gaseous TaF3Cl2⁺ (doublet, cation of: dichlorotrifluorotantalum) was studied in ωB97X-D3(BJ), where its Hirshfeld spin population on each F atom equals 0.00, its lowest Hirshfeld spin population on one Cl atom equals 0.48 and its highest Hirshfeld spin population on one Cl atom equals 0.52. gaseous SiHF2Br⁺ (doublet, cation of: bromodifluorosilane) was studied in ωB97X-D3(BJ), where its Hirshfeld spin population on each F atom equals 0.01 and its Hirshfeld spin population on the Br atom equals 0.96.